Calculated properties

Q: What does DFT (r2SCAN) give for PaO2H [Fm-3m]?
A: The density is 11.12 g cm⁻³ and the energy above the lowest-energy combination of other phases is 175 meV/atom.

Q: What does DFT (r2SCAN) give for MgNbB₃H [Cmcm] (treated as non-magnetic)?
A: The formation energy is -0.39 eV atom⁻¹.

Q: What does r2SCAN+rVV10 give for Na₄Ti₁₁O₂₄ [P2₁/m]?
A: The V/N is 12.6 A^3/atom.

Task: estimate the DFT-PBE result for CePdGa₆ [P4/mmm].
Answer: V/N 19.1 A^3/atom